{"formula": "KSeBiS", "sg": "Cm, monoclinic", "xc": "MACE-MPA-0 (machine-learned potential)", "energy of formation [eV per atom]": -0.75}
{"formula": "AgAlS₂", "sg": "P3m1, trigonal", "case": "biaxially strained by -3% in the (0001) plane", "xc": "GGA-PBEsol", "remark": "without LO-TO splitting", "top optical phonon [cm⁻¹]": 474}